crystal & space group & system & theory & remark & result \\
\hline
La$_{2}$Sc$_{2}$Bi$_{2}$P & I4/mmm, no. 139 & neutral phosphorus-on-bismuth antisite, 35-atom cell & DFT-LDA & - & DOS within ~0.4 eV of E$_{F}$ 0.851 states/eV per atom \\
TlCdSb & - & (010) film, about 10 Å thick, with Na for the outermost Tl & HISS+SOC & - & EA 3.45 eV \\
PtBiS & P213 & (001) surface, 9.4 Å film & PET-MAD-S 1.6 (machine-learned potential) & - & surface formation energy 0.50 J/m^2 \\
Cr$_{2}$MoCo$_{5}$ & Cmmm, no. 65 & - & DFT (r2SCAN) & - & mass per unit volume 9.358 g/cm3; mean nearest-neighbor separation 2.424 Å; unit-cell parameter a 7.079 Å; unit cell dimension b 7.142 Å; length of lattice vector c 3.472 Å; mean separation ⟨d⟩ between chromium and its 12 closest neighbors 2.496 Å \\
spinel magnesium orthogermanate & - & copper substitutional on germanium, 1 in 8 & DFT (r2SCAN) & - & total spin moment m$_{s}$ of the cell 3 Bohr magnetons; maximum local spin moment 1.104 Bohr magnetons \\
Al$_{5}$As$_{4}$Sb & Imm2, no. 44 & - & DD-r2SCANH & - & theoretical largest eigenvalue gap in the neighborhood of the Fermi level 1.731 eV; theoretical gap between the highest occupied and lowest unoccupied levels 1.731 eV \\
ScPd$_{2}$In$_{2}$ & P$\bar{3}$m1, no. 164 & (10$\bar{1}$0) slab, 11.8 Å film & DFT (r2SCAN) & - & surface formation energy 1.43 J/m^2 \\
HgGa$_{2}$Se$_{2}$ & - & (010) surface slab, about 9 Å thick ({11-20} on the underlying hexagonal axes), with Te for the outermost Se & sX-LDA & - & EA 4.24 eV \\
HfNb2Mo3 & P4/mmm & Sc substituting for Nb, 1 in 8 & r2SCAN-L & - & ΔE$_{sub}$ 1.10 eV \\
Cd$_{4}$Hg$_{3}$S$_{5}$Se$_{2}$ & Cm, no. 8 & phosphorus substitutional on sulfur (site 4 of 5), 1 in 15 & r2SCAN+D3(BJ) & doubtful: it includes the strain energy of another functional's geometry & ΔE$_{sub}$ 1.75 eV \\
Au$_{5}$Sb$_{3}$ & Pmm2, no. 25 & phosphorus substitutional on antimony (site 1 of 3), 1 in 12 & DFT (PBEsol) & doubtful & DOS within ~0.4 eV of E$_{F}$ 0.342 states/eV per atom \\
Cd$_{6}$HgS$_{6}$Se & R3m, no. 160 & - & hybrid DFT (HSE06) & - & theoretical largest eigenvalue gap in the neighborhood of the Fermi level 1.366 eV; theoretical gap between the highest occupied and lowest unoccupied levels 1.366 eV \\
TlCuZrSe$_{3}$ & Cmcm, no. 63 & neutral zirconium self-interstitial, 36-atom cell & DFT (r2SCAN) & - & maximum atomic displacement in the host lattice 0.441 Å \\
AgInP$_{2}$Se$_{6}$ & P$\bar{3}$1c, no. 163 & atomically thin sheet, 4 layers & HISS & - & theoretical minimum vertical band gap 2.161 eV; hole effective mass (harmonic mean over directions) 0.587 m_0 \\
lutetium orthovanadate & C2/c, no. 15 & iridium substitutional on lutetium, 1 in 4 & DFT (PBEsol) & - & theoretical gap between the highest occupied and lowest unoccupied levels 1.004 eV \\
LaAu$_{2}$ZnAl & F222, no. 22 & - & r2SCAN+SOC & - & DOS within ~0.4 eV of E$_{F}$ 0.579 states/eV per atom \\